Hf2ZrCN2 (space group C2), +2.4% biaxial strain in the (001) plane, other dimensions held / DFT (PBE) (remark: doubtful) / strain energy 24.67 meV/atom